Computed values

GB diffusion of Cl in the Σ5 (210)[001] symmetric tilt GB of fcc Au by RPBE (remark: the same calculation in r2SCAN missed its lab check) => energy change on segregation from the lowest-energy site in bulk Au (negative if energetically favourable) -0.53 eV